Calculated properties

[r2SCAN, from the optical spectrum] WC-type MoC, wavelength: 1240, thickness: 10: plasma frequency of the Drude term = 4.17 eV
[DFT (r2SCAN)] Nb3TeBr3Cl4 [P3m1, #156]: electronic part of the relative permittivity at the r²SCAN level = 5.92
[r2SCAN+U+rVV10] CaCu2O3 [Pmmn]: E_form = -1.62 eV/atom
[DFT (r2SCAN)] Na2BaAgCd2P3 [C2221, #20]: splitting between the lowest and next conduction bands at the conduction band minimum = 0.76 eV, smallest separation ΔE_min to the next band for near-edge hole states = 0.08 eV, hole effective mass in the lightest direction = 0.13 mₑ, largest principal effective mass of holes = 1.68 mₑ, magnitude of the exchange splitting of the valence band edge = 0.00 eV, energy separation between the highest and second-highest valence bands at the VBM k-point = 0.15 eV
[HSE06+D3] WTeSe [P-6m2, #187]: net spin moment = 0.00 μB per atom
[r2SCAN with the coupling to phonons] CrRu3B8 (chromium ruthenium boride) [Pmm2, #25], spin-orbit: if heavy: Sommerfeld coefficient γ (r2SCAN, SOC-corrected where applicable) = 8.87 mJ/(mol K²)
[DFT (r2SCAN)] Ag2HgSiS4 [I-4], carriers: holes, per-atom: 0.05: r2SCAN-calculated critical temperature for superconductivity at a hole doping level of 0.05 per atom = 1.1 K, superconducting critical temperature Tc at a hole doping of 0.05 per atom (anisotropic theory, r2SCAN) = 1.2 K, EPC constant λ at a p-type doping level of 0.05 holes/atom (r2SCAN) = 0.53, ω_log (r2SCAN, 0.05 holes/atom) = 8.7 meV
[fully quasi-harmonic phonons in HSE06 (with r2SCAN's k-mesh correction)] PON [I41/a, #88]: αV/3 (300 K, full QHA, HSE06) = 4.6 ppm/°C